Simulation summary

compound  space group  case  theory  result
FeVO4  I41md  transition: Néel  PBE+U linear response, mean field  mean-field Néel temperature by linear response 281 K
CoNiSe2  P-3m1, #164  transition: Curie  r2SCAN linear response, Monte Carlo  Curie temperature by linear response 231 K